Compound & Symmetry & Case & Theory & Remark & Result \\
\hline
ScF3 & R-3c, #167 & constrained to the InF3 lattice & HSE06 & - & calculated minimum vertical band gap 8.740 eV \\
HfTiCN & P4/mmm, #123 & - & PET-OMAD-S (machine-learned potential) & - & minimum optical phonon frequency ω_min at the Γ point (imaginary modes negative) 219.8 cm^-1 \\
Pb3Sn5 & C222, #21 & - & r2SCAN & - & density of states N(E) averaged over approximately EF ± 0.2 eV 0.486 states/eV per atom \\
HfSe2 & P2_1/c, #14 & - & r2SCAN & - & minimum optical phonon frequency ω_min at the Γ point (imaginary modes negative) 51.57 cm^-1 \\
NbIrCo2 & P4/mmm & - & MACE-MPA-0 (machine-learned potential) & - & single-crystal elastic constant C44 160.7 GPa; isotropic Poisson ratio (VRH) 0.305; speed of sound (longitudinal, polycrystalline) 5.946 km/s; vt (polycrystal) 3.151 km/s; θD from elastic constants 443.4 K \\
ScGe2SbTe5 & P3m1, #156 & -1.6% (0001) biaxial strain & B3LYP & doubtful: it includes the strain energy of another functional's geometry & energy relative to the unstrained structure 8.938 meV/atom \\
TaZn2 & Fd-3m, #227 & -1% [111] uniaxial strain & LDA (VWN) & - & calculated energy gap 0.00 eV \\
Sn3GeO8 & P2, #3 & -1% [010] uniaxial strain & rSCAN & doubtful & hole eff. mass (directional harmonic avg.) 2.213 mₑ \\